Simulation summary

* W (Im-3m), Pd randomly substituted for W, 3.0 per 100 lattice sites: PBEsol mass density 19.4 g cm⁻³, ΔV/V_0 vs. the defect-free crystal with equal site count (uncertainty ≥ 0.5 percentage points) -0.2 %